First-principles data

With HSE06 hybrid DFT, we obtain for Fe on Sn's site in rutile SnO2 (P42/mnm) (charge 0, spin 2, about D2h symmetry, nucleus: Sn with 6 O at 2.05 to 2.12 Å, 3.7 Å from the atom with the most spin, mean of 4 alike) (remark: the isotropic part lacks core polarization) an isotropic component of the tin-119 hyperfine tensor of -26.7 MHz and a ¹¹⁹Sn dipolar hyperfine coupling T (A∥ = a_iso + 2T) of -0.85 MHz.

Calculations on Sn_Si-Nᵢ in Si (elemental silicon) (charge 0, spin 1/2, about Cs symmetry, nucleus: Sn with 4 Si at 2.55 to 2.64 Å, part of the defect, 3.22 Å from the atom with the most spin) with PBEsol on HSE06 geometries (remark: sensitive to the k-mesh; the isotropic part lacks core polarization) yield an isotropic component of the tin-119 hyperfine tensor of -520 MHz and a ¹¹⁹Sn dipolar hyperfine coupling T (A∥ = a_iso + 2T) of 10.2 MHz.